compound  symmetry  theory  result  expt.
Pb2Lu2O5  P-4m2  r2SCAN with independent particles and HSE06's gap  Abbe number 15.5; spread of the onset of absorption between polarisations 0.65 eV; electronic permittivity by independent particles 4.75; limiting solar efficiency of a film 500 nm thick 2.9 %; absorption coefficient at 589 nm 0.00 per μm  -
rhombohedral DyNaS2  R-3m, rhombohedral  r2SCAN+rVV10 with independent particles and HSE06's gap  Abbe number 16.1; spread of the onset of absorption between polarisations 0.01 eV; electronic permittivity by independent particles 4.94; limiting solar efficiency of a film 500 nm thick 0.0 %; absorption coefficient at 589 nm 0.00 per μm  -
K2MgTe2  Ibam  r2SCAN+rVV10 with independent particles and HSE06's gap  Abbe number 12.2; spread of the onset of absorption between polarisations 0.05 eV; electronic permittivity by independent particles 4.32; limiting solar efficiency of a film 500 nm thick 1.4 %; absorption coefficient at 589 nm 0.00 per μm  -
monoclinic BrF3HSiY  Pm, monoclinic  r2SCAN with independent particles and HSE06's gap  Abbe number 20.0; spread of the onset of absorption between polarisations 1.98 eV; electronic permittivity by independent particles 3.07; limiting solar efficiency of a film 500 nm thick 0.5 %; absorption coefficient at 589 nm 0.00 per μm  -
monoclinic BeInKS4Si  C2, monoclinic  r2SCAN with independent particles and HSE06's gap  Abbe number 10.8; spread of the onset of absorption between polarisations 0.11 eV; electronic permittivity by independent particles 4.92; limiting solar efficiency of a film 500 nm thick 3.0 %; absorption coefficient at 589 nm 0.00 per μm  -
Sn6SiO8  F-43m  r2SCAN with independent particles and G0W0's gap  Abbe number 15.1; spread of the onset of absorption between polarisations 0.00 eV; electronic permittivity by independent particles 4.61; limiting solar efficiency of a film 500 nm thick 1.7 %; absorption coefficient at 589 nm 0.00 per μm  -
Be2Si5H10  P-1  r2SCAN with independent particles and HSE06's gap  Abbe number 11.2; spread of the onset of absorption between polarisations 1.47 eV; electronic permittivity by independent particles 3.58; limiting solar efficiency of a film 500 nm thick 1.0 %; absorption coefficient at 589 nm 0.00 per μm  -
Tl4CdNb2O8  C2  r2SCAN with independent particles and HSE06's gap  Abbe number 15.0; spread of the onset of absorption between polarisations 0.05 eV; electronic permittivity by independent particles 4.28; limiting solar efficiency of a film 500 nm thick 0.4 %; absorption coefficient at 589 nm 0.00 per μm  -
tetragonal CaLaN4NbZn  I-4, tetragonal  r2SCAN with independent particles and HSE06's gap  Abbe number 14.1; spread of the onset of absorption between polarisations 0.05 eV; electronic permittivity by independent particles 6.64; limiting solar efficiency of a film 500 nm thick 1.3 %; absorption coefficient at 589 nm 0.00 per μm  -
rutile titanium(IV) oxide  -  r2SCAN with independent particles and HSE06's gap  Abbe number 16.3; spread of the onset of absorption between polarisations 0.08 eV; electronic permittivity by independent particles 5.96; limiting solar efficiency of a film 500 nm thick 0.3 %; absorption coefficient at 589 nm 0.00 per μm  electronic permittivity = 7.3 (rutile, square of refractive index)
tetragonal GaO (gallium(II) oxide)  P42/m, tetragonal  r2SCAN with independent particles and HSE06's gap  Abbe number 19.6; spread of the onset of absorption between polarisations 1.32 eV; electronic permittivity by independent particles 3.55; limiting solar efficiency of a film 500 nm thick 0.2 %; absorption coefficient at 589 nm 0.00 per μm  -
trigonal AgP2S6Sc  P-31c, trigonal  r2SCAN+rVV10 with independent particles and HSE06's gap  Abbe number 10.9  -
triclinic Hg2NbO6Ta  P1, triclinic  r2SCAN with independent particles and HSE06's gap  Abbe number 18.2; spread of the onset of absorption between polarisations 0.46 eV; electronic permittivity by independent particles 4.35; limiting solar efficiency of a film 500 nm thick 0.0 %; absorption coefficient at 589 nm 0.00 per μm  -
hexagonal Br9K3MgTi  P63, hexagonal  r2SCAN with independent particles and HSE06's gap  Abbe number 7.1; spread of the onset of absorption between polarisations 0.01 eV; electronic permittivity by independent particles 3.54; limiting solar efficiency of a film 500 nm thick 5.5 %; absorption coefficient at 589 nm 0.00 per μm  -
orthorhombic N2O3Ti3  Cmcm, orthorhombic  r2SCAN with independent particles and G0W0's gap  Abbe number 11.4; spread of the onset of absorption between polarisations 0.57 eV; electronic permittivity by independent particles 6.77; limiting solar efficiency of a film 500 nm thick 4.7 %; absorption coefficient at 589 nm 0.00 per μm  -
cubic GeO20Sb12  I23, cubic  r2SCAN with independent particles and HSE06's gap  Abbe number 16.4; spread of the onset of absorption between polarisations 0.00 eV; electronic permittivity by independent particles 5.33; limiting solar efficiency of a film 500 nm thick 0.2 %; absorption coefficient at 589 nm 0.00 per μm  -